intermetallic Sc$_4$PdCu$_2$Ga (space group R$\bar{3}$m) / r2SCAN+D3(BJ) / density of states N(E) averaged over approximately E$_F$ ± 0.4 eV: 0.642 states/eV per atom
PdZn8 (space group I4/mmm), Ag substituting for Zn (next to 2 Pd and 10 Zn), 1 in 24 / HSE06 / density of states N(E) averaged over approximately E$_F$ ± 0.4 eV: 0.197 states/eV per atom
titanium nickel silicide Ti$_2$Ni$_3$Si$_4$ (space group P$\bar{3}$m1) / r²SCAN / density of states N(E) averaged over approximately E$_F$ ± 0.4 eV: 0.381 states/eV per atom
zirconium tantalum carbide ZrTa$_2$C$_3$ (space group I4/mmm) / optB88-vdW / density of states N(E) averaged over approximately E$_F$ ± 0.4 eV: 0.302 states/eV per atom
intermetallic Ag$_4$In (space group I4/m) / r²SCAN / density of states N(E) averaged over approximately E$_F$ ± 0.4 eV: 0.275 states/eV per atom
RhCo2 (space group Fd-3m), neutral Rh-on-Co antisite, 24-atom cell / PBEsol / density of states N(E) averaged over approximately E$_F$ ± 0.4 eV: 1.240 states/eV per atom / spin polarization ratio near the Fermi energy: -55.99 % / total spin magnetic moment of the cell: 36.01 Bohr magnetons / maximum local spin moment: 1.911 Bohr magnetons
barium indium telluride Ba$_2$InTe$_4$ (space group P2$_1$/m) / r²SCAN (remark: doubtful: the k-points may have missed a band edge, or a crossing of bands) / density of states N(E) averaged over approximately E$_F$ ± 0.4 eV: 0.027 states/eV per atom
intermetallic CaMgLa$_2$ (space group P4/mmm) / PBEsol / density of states N(E) averaged over approximately E$_F$ ± 0.4 eV: 1.223 states/eV per atom
intermetallic IrAl$_3$ (space group P6$_3$/mmc), In replacing Ir (In$_\text{Ir}$), dopant: In, 12.5% / LDA / density of states N(E) averaged over approximately E$_F$ ± 0.4 eV: 0.243 states/eV per atom
molybdenum iron boride (space group P4/mbm) / PBEsol+SOC / density of states N(E) averaged over approximately E$_F$ ± 0.4 eV: 0.553 states/eV per atom / maximum local spin moment: 1.594 Bohr magnetons / maximum absolute local orbital moment: 0.054 Bohr magnetons
Mg4Rh2AuCu (space group R-3m), Cd substituting for Mg (14-fold site), 1 in 16 / HSE12s / density of states N(E) averaged over approximately E$_F$ ± 0.4 eV: 0.320 states/eV per atom
intermetallic Co$_2$Al$_5$ (space group P6$_3$/mmc), Cu replacing Al (Cu$_\text{Al}$) (next to 6 Al and 6 Co), 1 out of 20 / HISS / density of states N(E) averaged over approximately E$_F$ ± 0.4 eV: 0.264 states/eV per atom
NbIr2Rh (space group P4/mmm) / HSE06 / density of states N(E) averaged over approximately E$_F$ ± 0.4 eV: 0.301 states/eV per atom
GdY3Cu2O8 (space group Amm2) / PBEsol / density of states N(E) averaged over approximately E$_F$ ± 0.4 eV: 0.121 states/eV per atom / spin polarization ratio near the Fermi energy: 5.84 % / maximum local spin moment: 6.838 Bohr magnetons
strontium palladium antimonide SrPdSb (space group P6$_3$/mmc), Bi replacing Sb (Bi$_\text{Sb}$), 1 out of 8 / HSE06 / density of states N(E) averaged over approximately E$_F$ ± 0.4 eV: 0.668 states/eV per atom
Ta2Ru5Al3 (space group P-1), Si substituting for Al (site 1 of 2), 1 in 9 / mBEEF / density of states N(E) averaged over approximately E$_F$ ± 0.4 eV: 0.323 states/eV per atom